Calculated properties

With PBEsol, we obtain for an Ir3Al4(0001) slab (R-3m) (20.2-Å-thick slab) a density of electronic states g(E) within roughly 0.2 eV on either side of the Fermi level of 0.438 states/eV per atom.